Simulation summary

HSE06 run on CsLuSeBr2 (Pnma) finished: theoretical electronic band gap = 3.8 eV
HSE06 run on Ag3RbCs2 (P-3m1) finished: theoretical electronic band gap = 1.3 eV
HSE06 run on Hf2SrO4F2 (C2/c) finished: theoretical electronic band gap = 5.9 eV
HSEsol run on Zr4I5Br3 (Pm) finished: theoretical electronic band gap = 0.8 eV
an optimally tuned hybrid with spin-orbit coupling run on TlB2F7 (Pa-3) finished: theoretical electronic band gap = 10.0 eV
HSE06 run on SnAs2S (R3m) finished: theoretical electronic band gap = 0.0 eV
r2SCAN run on NbSr2N3 (C2/c) finished: theoretical electronic band gap = 2.7 eV
DD-r2SCANH with spin-orbit coupling run on cubic CsSrCl3 (Pm-3m) finished: theoretical electronic band gap = 8.5 eV
HSE06 run on MgPuO2(OH)4·2H2O (I4) finished: theoretical electronic band gap = 3.5 eV
r2SCAN run on InMoF6 (Imma) finished: theoretical electronic band gap = 2.0 eV
r2SCAN+D3 run on Ca(OH)2·3H2O (P1) finished: theoretical electronic band gap = 5.3 eV
HSE06 run on KCs3O2 (R-3m) finished: theoretical electronic band gap = 1.7 eV
r2SCAN run on CaNi3ZnAl (P2/m) finished: theoretical electronic band gap = 0.0 eV
HSE06 run on CdHgP4N8 (P-4) finished: theoretical electronic band gap = 3.9 eV
HSE06 run on cryolite-type sodium yttrium chloride finished: theoretical electronic band gap = 6.7 eV
HSE06 run on PbSrBa (Pnma) finished: theoretical electronic band gap = 0.5 eV